Computed values

Task: estimate the DFT-r2SCAN result for FeCo6Ge (P-6m2).
Answer: number of electrons in occupied 4p states per Ge atom 3.3 and centroid of the occupied Ge 4p PDOS (EF = 0) -5.00 eV

Q: What does DFT-r2SCAN give for Ca3V2O3S4 (P63)?
A: The number of electrons in occupied 3d states per V atom is 3.3, the normalized first moment of the occupied V 3d projected density of states about the VBM is -3.69 eV, the number of electrons in occupied 2p states per O atom is 4.9, the normalized first moment of the occupied O 2p projected density of states about the VBM is -4.93 eV, the number of electrons in occupied 3p states per S atom is 5.0 and the normalized first moment of the occupied S 3p projected density of states about the VBM is -3.02 eV.